{"formula": "LiBa4Ta3O12", "sg": "Im-3m", "xc": "DFT-PBEsol", "remark": "doubtful", "hole effective mass (harmonic mean over directions) [mₑ]": 1.595}
{"formula": "NaMgAsO4", "sg": "I-4", "xc": "WC", "remark": "doubtful", "hole effective mass (harmonic mean over directions) [mₑ]": 6.764}
{"formula": "YAlCl6", "sg": "C2", "xc": "HSE06+D3", "remark": "doubtful", "hole effective mass (harmonic mean over directions) [mₑ]": 1.927}
{"formula": "C6H18SSi2", "sg": "C2/c", "case": "at 8 GPa", "xc": "HSE06+D3", "remark": "doubtful", "hole effective mass (harmonic mean over directions) [mₑ]": 2.582}
{"formula": "Cu2GeSe3", "sg": "Cmc21", "experiment": "Cu2GeSe3 (Imm2): hole mass 0.4 m_e", "xc": "TASK", "hole effective mass (harmonic mean over directions) [mₑ]": 0.630}
{"formula": "NaAgGa2S4", "sg": "I-42m", "xc": "DFT (r2SCAN)", "remark": "doubtful", "hole effective mass (harmonic mean over directions) [mₑ]": 1.085}
{"formula": "K3Li2Nb5O15", "sg": "P4/mbm", "case": "under biaxial strain of -1.5% in the (110) plane", "xc": "DFT (r2SCAN)", "hole effective mass (harmonic mean over directions) [mₑ]": 2.028, "E(ε) − E(0) [meV atom⁻¹]": 7.155, "mean in-plane stress σ_∥ (positive = tensile) [GPa]": -6.114}
{"formula": "AgSc2AlO5", "sg": "P3m1", "xc": "r2SCAN+rVV10", "hole effective mass (harmonic mean over directions) [mₑ]": 1.621, "median optical transition energy [eV]": 7.506}